Computed values

Q: What does r2SCAN on r2SCAN+rVV10 geometries give for a Cl atom (bonded to Zn of the surface; accepting 2 H bonds from S) of reacted HCl (split into Cl (on Zn) and H (on S)) on zinc-blende ZnS(110) at 1 ML H₂S (one per top Zn), a third of it split into SH and H (adsorbate coverage of 0.82 per nm²) (remark: the surface is metastable, as it has a lower form; other products may be lower)?
A: The Bader effective charge of chlorine in the ground state is -0.67 e, the final-state partial charge on Cl from Bader analysis, including the charge of the core hole is 0.03 e and the adsorbate's uptake of Bader electrons in response to core ionisation (overstates the charge transfer) is 0.31.

Task: estimate the r2SCAN+rVV10 result for a Ti monomer on Al(100) (remark: functionals disagree on its spin).
Answer: exchange-reaction energy with a surface atom -1.138 eV